{"compound": "rhombohedral RuCo3Si8", "space_group": "R-3m, no. 166", "system": "(0001) biaxial strain, ε = -1.2%", "method": "r2SCAN", "out-of-plane strain ε⊥ for the (0001) orientation [%]": 0.974}
{"compound": "PbNb2O6", "space_group": "R3", "system": "+1% biaxial strain in the (0001) plane", "method": "PBE", "out-of-plane strain ε⊥ for the (0001) orientation [%]": -0.067}
{"compound": "rhombohedral Cd2AsCl", "space_group": "R3m, no. 160", "system": "(0001) biaxial strain, ε = +0.8%", "method": "PBEsol", "out-of-plane strain ε⊥ for the (0001) orientation [%]": -0.750}
{"compound": "breithauptite (NiSb)", "space_group": "P6_3/mmc, no. 194", "system": "(0001) biaxial strain, ε = -1%", "method": "r2SCAN", "out-of-plane strain ε⊥ for the (0001) orientation [%]": 0.857}
{"compound": "alpha-quartz SiO2", "space_group": "P3221", "system": "+1% biaxial strain in the (0001) plane", "method": "PBEsol", "out-of-plane strain ε⊥ for the (0001) orientation [%]": -0.117}
{"compound": "MoSeTe", "space_group": "P-3m1", "system": "+3% biaxial strain in the (0001) plane", "method": "PBE+D3(BJ)", "out-of-plane strain ε⊥ for the (0001) orientation [%]": -1.264}
{"compound": "rhombohedral MoW3S8", "space_group": "R3m, no. 160", "system": "(0001) biaxial strain, ε = -0.75%", "method": "PBE+D3(BJ)", "out-of-plane strain ε⊥ for the (0001) orientation [%]": 0.386}
{"compound": "trigonal MgCuZn4O6", "space_group": "P3m1, no. 156", "system": "(0001) biaxial strain, ε = -1.5%", "method": "PBE", "out-of-plane strain ε⊥ for the (0001) orientation [%]": 1.461}